First-principles data

Q: What does DFT (PBEsol) give for LaTaP2 (#166)?
A: The lowest optical-branch frequency at the BZ center (negative for an imaginary mode) is 101.8 cm⁻¹.

Task: estimate the MACE-MPA-0 (machine-learned potential) result for Cd3Dy (#225) (remark: not the ground state).
Answer: lowest optical-branch frequency at the BZ center (negative for an imaginary mode) 88.12 cm⁻¹